Q: What does rev-vdW-DF2 give for Zr(N(CH3)2)3Cp adsorbed on Al-terminated D023-ZrAl3(110)?
A: The smallest bond length between Zr of the adsorbate and Al of the surface is 3.31 Å, the smallest bond length between N of the adsorbate and Al of the surface is 2.09 Å, the longest intra-adsorbate Zr-N bond length is 2.25 Å, the longest intra-adsorbate C-N bond length is 1.49 Å, the longest intra-adsorbate Zr-C bond length is 2.60 Å and the largest C-C bond length inside the adsorbate is 1.42 Å.